DD-PBE0 on HSE06 geometries run on wurtzite GaN in P63mc, Cd on Ga's site next to Mn on Ga's site, charge +1, spin 1, about Cs symmetry, nucleus: Ga with 4 N at 1.92 to 2.03 Å, 3.2 Å from the atom with the most spin, mean of 2 alike (remark: the isotropic part lacks core polarization) finished: ⁶⁹Ga isotropic hyperfine coupling = 25.7 MHz, dipolar hyperfine coupling T(⁶⁹Ga) (A∥ = A_iso + 2T) = 2.06 MHz